Simulation summary

Formula	Space group	Functional	Remark	Mixing enthalpy with respect to P3̄m1 Sr₃FeSn₂O₉ and P3̄m1 Ba₃FeSn₂O₉ [meV/atom]
Sn₂FeSr₂BaO₉	P3̄m1	DFT-HSE06	doubtful: the cell and its end members may not have kept one structure	0.969